formula & space group & method & result \\
\hline
Y$_{3}$CoGa$_{3}$Sn$_{2}$ & No. 189 & r2SCAN & σ$_{abs}$/V for a small spherical nanoparticle in water at λ = 400–700 nm 10 μm²/μm³; σ$_{abs}$/V for a small spherical nanoparticle in water at λ = 700–1350 nm 3.9 μm²/μm³ \\
Ti$_{4}$SnSe$_{8}$ & No. 166 & r2SCAN & bulk elastic modulus 38 GPa \\
cubic aluminum nitride & No. 216 & r2SCAN & electron DOS mass m$_{de}$ 0.80 m0; N$_{C}$ (300 K) 1.8e+19 per cm³; effective mass (holes) 1.4 m0; valence band DOS mass 8.5 m0; N$_{v}$ at 300 K 6.2e+20 per cm³; energy separation ΔE to the next valence band 0.00 eV \\
ScHfN$_{2}$ & No. 123 & r2SCAN & ħω_p (intraband, unscreened) 6.88 eV; minimum unscreened plasma energy over polarizations 6.71 eV; lowest plasmon energy 2.53 eV; transparency window width above the plasmon energy 0.44 eV; Q$_{LSP}$ (−ε′/ε″) at 633 nm 6.3; solar absorptivity of the opaque material 24 % \\
YIrIn5 & P4/mmm & r2SCAN & ħω_p (intraband, unscreened) 4.77 eV; minimum unscreened plasma energy over polarizations 4.12 eV; lowest plasmon energy 12.47 eV; solar absorptivity of the opaque material 40 %; light transmittance τ$_{v}$ of a 10 nm layer 20 %; width of the hyperbolic region 0.00 eV \\
Zr$_{3}$Ni$_{2}$IrZn$_{3}$ & No. 189 & r2SCAN & plasma energy ħω_p 3.33 eV; rms Fermi velocity ⟨v_F²⟩^(1/2) 3.25 ×10⁵ m/s; ρλ 15.5 ×10⁻¹⁶ Ω m²; lowest free-carrier plasma energy 3.28 eV; Drude plasma energy (maximum over directions) 3.41 eV; best-axis ρλ 14.7 ×10⁻¹⁶ Ω m² \\
Sc$_{3}$Mg$_{2}$Zn$_{2}$ & No. 12 & r2SCAN & g(E$_{F}$) 0.84 per eV per atom \\
Cs$_{2}$BaPbSb$_{2}$ & No. 26 & r2SCAN+rVV10 & average volume per atom 42.3 Å³ per atom \\
BaCd$_{2}$Sb$_{2}$ & No. 164 & r2SCAN+rVV10 & Sb 5p electron count per atom (filled states) 4.7; occupied Sb 5p band center relative to the valence band maximum -2.18 eV \\
Sr$_{3}$IrO$_{6}$ & No. 14 & r2SCAN & mean local plus induced spin moment per Ir atom 2.89 μ_B \\
TaZn$_{16}$ & No. 63 & r2SCAN & average volume per atom 14.4 Å³ per atom \\
Y$_{6}$Sb$_{3}$As$_{2}$Te & No. 12 & r2SCAN+rVV10 & electric field gradient (EFG) V$_{zz}$ at arsenic nuclei -1.13 ×10²¹ V/m²; EFG asymmetry parameter η at the As site 0.44; magnitude of the As quadrupole coupling constant 8.49 MHz; highest-frequency As NQR line 4.38 MHz; electric field gradient (EFG) V$_{zz}$ at tellurium nuclei -2.94 ×10²¹ V/m²; EFG asymmetry parameter η at the Te site 0.58 \\
CaLaZn4 & Imm2 & r2SCAN & interband ε$_{2}$ at 0.5 eV 77; interband ε$_{2}$ at 0.75 eV 58; interband ε$_{2}$ at 1 eV 37; interband ε$_{2}$ at 1.25 eV 32; interband ε$_{2}$ at 1.5 eV 33; interband ε$_{2}$ at 2 eV 16 \\
ScZr$_{2}$Al$_{3}$ & No. 74 & r2SCAN & C$_{44}$ 96.0 GPa; C$_{55}$ 43.7 GPa; C$_{66}$ 96.3 GPa \\
Mg2Pd2Si & C2/c & r2SCAN & σ$_{abs}$/V for a small spherical nanoparticle in water at λ = 400–700 nm 18 μm²/μm³; σ$_{abs}$/V for a small spherical nanoparticle in water at λ = 700–1350 nm 4.8 μm²/μm³ \\
Ag3Au2Bi2 & C2/m & r2SCAN & interband ε$_{2}$ at 0.5 eV 96; interband ε$_{2}$ at 0.75 eV 61; interband ε$_{2}$ at 1 eV 46; interband ε$_{2}$ at 1.25 eV 39; interband ε$_{2}$ at 1.5 eV 34; interband ε$_{2}$ at 2 eV 22 \\
MnPt$_{5}$Ge & No. 123 & r2SCAN & manganese 3d density of states at the Fermi energy per eV per manganese atom 0.24; platinum 5d density of states at the Fermi energy per eV per platinum atom 0.55; germanium 4s density of states at the Fermi energy per eV per germanium atom 0.049; germanium 4p density of states at the Fermi energy per eV per germanium atom 0.23 \\
Ti2Pd3Au2 & C2/m & r2SCAN & C$_{46}$ 1.8 GPa \\
Hf$_{2}$TaSn & No. 123 & r2SCAN & magnitude of the Ta quadrupole coupling constant 2052 MHz; highest-frequency Ta NQR line 440 MHz; electric field gradient (EFG) V$_{zz}$ at tin nuclei -1.52 ×10²¹ V/m²; EFG asymmetry parameter η at the Sn site 0.00 \\
CaCuGa$_{4}$ & No. 63 & r2SCAN & calculated band gap 0.00 eV \\
YTaPt$_{2}$Sn$_{2}$ & No. 31 & r2SCAN & bulk elastic modulus 133 GPa \\
CaBi2PdO6 & R3 & r2SCAN & C$_{15}$ -18.0 GPa \\
BaFe4InO7 & P21 & r2SCAN+U shifted to the HSE06 gap & calculated E$_{onset}$ − E$_{g}$ 0.60 eV; photon energy at which the direct absorption coefficient reaches 10 μm⁻¹ 2.43 eV; direct absorption coefficient at 589 nm 0.59 per μm; ideal solar cell efficiency for a 0.5 μm thick absorber with direct absorption only 15.3 % \\
brownmillerite Ca$_{2}$FeGaO$_{5}$ & - & r2SCAN+U shifted to the HSE06 gap & refractive index n$_{a}$ at 589 nm 2.02; real part of the refractive index for E ∥ b at 589 nm 1.96; index of refraction along c at a wavelength of 589 nm 2.04 \\
InSCl & P21/c & r2SCAN & bandgap (r2SCAN, SOC not included) 2.88 eV \\
Mg4NiCu & P4/mcc & r2SCAN & reflectivity at 450 nm 71 %; reflectivity at 550 nm 70 %; reflectivity at 633 nm 72 %; reflectivity at 650 nm 72 % \\
hexagonal RbMgF3 & P63/mmc & r2SCAN & C$_{11}$ 116 GPa; C$_{12}$ 38.1 GPa; C$_{13}$ 36.5 GPa; C$_{33}$ 133 GPa; C$_{44}$ 37.8 GPa \\
YCuIn & No. 189 & r2SCAN & nearest-neighbour Cu–In distance 2.72 Å; nearest-neighbour Y–Cu distance 2.98 Å \\
AcAl(PO$_{4}$)$_{2}$ & No. 12 & r2SCAN & Al 3p electron count per atom (filled states) 0.7; occupied Al 3p band center relative to the valence band maximum -5.51 eV; Ac 6d electron count per atom (filled states) 0.9; occupied Ac 6d band center relative to the valence band maximum -3.28 eV; Ac 5f electron count per atom (filled states) 0.4; occupied Ac 5f band center relative to the valence band maximum -2.74 eV \\
RbK2AsBr6 & R3 & r2SCAN+rVV10 & energy separation ΔE to the next valence band 0.42 eV \\
C32H18F4 & P-1 & r2SCAN+rVV10 shifted to the HSE06 gap & long-wavelength index of refraction 1.96; ion-clamped dielectric constant 3.86; refractive index at 589 nm 2.14; static electronic birefringence 0.773; birefringence value (Δn) at λ = 589 nm 1.107; photon energy at which the direct absorption coefficient reaches 1 μm⁻¹ 2.74 eV \\
Sr2Cu7 & R-3m & r2SCAN & average partial charge on strontium by Bader partitioning 1.28 e; average partial charge on copper by Bader partitioning -0.36 e \\